According to PBE+D3(BJ), kochkarite (PbBi4Te7) (+0.8% uniaxial strain along [11-20]) has a lattice constant a of 4.418 Å, a lattice constant c of 23.80 Å, a density of 7.956 g/cm³, a mean distance to the nearest neighbour of 3.121 Å, a shortest distance from Pb to its first shell of neighbours of 3.210 Å and a longest distance from Pb to its first shell of neighbours of 3.214 Å. In experiments on unstrained PbBi4Te7 (kochkarite, P-3m1), the density is 7.94 g/cm³ (measured specific gravity, natural mineral). In experiments on unstrained PbBi4Te7 (trigonal, P-3m1), a = 4.423, c = 23.876 Å (XRD).

According to PBEsol, ordered In0.5Ga0.5P0.5As0.5 (Pm) (+3% biaxial strain in the (100) plane) has a lattice constant a of 7.003 Å, a lattice constant b of 4.188 Å, a lattice constant c of 7.295 Å, a density of 4.820 g/cm³, a mean distance to the nearest neighbour of 2.474 Å and a shortest distance from In to its first shell of neighbours of 2.559 Å.

At the PBE level, Mg2ZnO3 (P-3m1) (+2% uniaxial strain along [0001]) shows a lattice constant a of 3.017 Å, a lattice constant c of 7.542 Å, a density of 4.524 g/cm³, a mean distance to the nearest neighbour of 2.136 Å, a shortest distance from Zn to its first shell of neighbours of 2.179 Å and a longest distance from Zn to its first shell of neighbours of 2.179 Å.

At the PBE+D3(BJ) level, Hf3ZrS6Se2 (Pm) (+4.5% biaxial strain in the (001) plane) shows a lattice constant a of 6.582 Å, a lattice constant b of 3.805 Å, a lattice constant c of 11.45 Å, a density of 5.658 g/cm³, a mean distance to the nearest neighbour of 2.595 Å and a shortest distance from Zr to its first shell of neighbours of 2.576 Å.

At the PBEsol level, ordered W0.25Mo0.75 (P2/m) (+3% uniaxial strain along [100]) shows a lattice constant a of 2.794 Å, a lattice constant b of 4.395 Å, a lattice constant c of 5.154 Å, a density of 12.58 g/cm³, a mean distance to the nearest neighbour of 2.699 Å and a shortest distance from Mo to its first shell of neighbours of 2.698 Å.

At the PBE level, ordered Si0.5Ge0.5 (Cm) (-0.8% biaxial strain in the (010) plane) shows a lattice constant a of 13.05 Å, a lattice constant b of 3.983 Å, a lattice constant c of 5.566 Å, a density of 3.832 g/cm³, a mean distance to the nearest neighbour of 2.391 Å and a shortest distance from Si to its first shell of neighbours of 2.355 Å.

According to PBEsol, Mg4CdZnO6 (P2/m) (at 8 GPa) has a lattice constant a of 5.204 Å, a lattice constant b of 2.997 Å, a lattice constant c of 7.400 Å, a density of 5.339 g/cm³, a mean distance to the nearest neighbour of 2.085 Å and a shortest distance from Zn to its first shell of neighbours of 2.152 Å.

At the PBE level, RuAl2 (I4/mmm) shows a lattice constant a of 3.150 Å, a lattice constant c of 8.469 Å, a density of 6.128 g/cm³, a mean distance to the nearest neighbour of 2.605 Å, a shortest distance from Al to its first shell of neighbours of 2.605 Å and a longest distance from Al to its first shell of neighbours of 3.150 Å. As measured, RuAl2 (Fddd) has a density of 6.206 g/cm³ (X-ray).

According to PBE+D3(BJ), ordered HfS0.25Se1.5Te0.25 (Pm) (+2.4% biaxial strain in the (001) plane) has a lattice constant a of 6.580 Å, a lattice constant b of 3.804 Å, a lattice constant c of 12.19 Å, a density of 7.335 g/cm³, a mean distance to the nearest neighbour of 2.663 Å and a shortest distance from S to its first shell of neighbours of 2.555 Å.

According to PBE, Ba3ZrTi2O9 (Amm2) has a lattice constant a of 4.101 Å, a lattice constant b of 17.49 Å, a lattice constant c of 5.853 Å, a density of 5.878 g/cm³ and a mean distance to the nearest neighbour of 2.135 Å.

At the PBEsol level, ScVH2 (Pmmm) shows a lattice constant a of 2.882 Å, a lattice constant b of 3.015 Å, a lattice constant c of 4.618 Å, a density of 4.051 g/cm³ and a mean distance to the nearest neighbour of 1.823 Å.

According to r2SCAN, WTiSi2 (Pmm2) (-1% biaxial strain in the (001) plane) has a lattice constant a of 3.036 Å, a lattice constant b of 3.972 Å, a lattice constant c of 4.782 Å, a density of 8.292 g/cm³, a mean distance to the nearest neighbour of 2.590 Å and a shortest distance from Ti to its first shell of neighbours of 2.608 Å.

At the PBE level, Ag2Tl2AsCl (Pmn21) (-2% uniaxial strain along [001]) shows a lattice constant a of 4.646 Å, a lattice constant b of 9.234 Å, a lattice constant c of 8.125 Å, a density of 7.001 g/cm³, a mean distance to the nearest neighbour of 2.680 Å and a shortest distance from Ag to its first shell of neighbours of 2.431 Å.

At the PBEsol level, TiSn3S4Te4 (R3m) shows a lattice constant a of 7.819 Å, a lattice constant c of 18.78 Å, a density of 5.224 g/cm³, a mean distance to the nearest neighbour of 2.605 Å, a shortest distance from Sn to its first shell of neighbours of 2.577 Å and a longest distance from Sn to its first shell of neighbours of 2.623 Å.

According to PBE, Ca2MgF6 (P-3m1) has a lattice constant a of 3.820 Å, a lattice constant c of 9.102 Å, a density of 3.154 g/cm³ and a mean distance to the nearest neighbour of 2.231 Å.

According to r2SCAN, ordered Ta0.25Nb0.75N (R-3m) has a lattice constant a of 3.121 Å, a lattice constant c of 30.48 Å, a density of 9.990 g/cm³ and a mean distance to the nearest neighbour of 2.193 Å.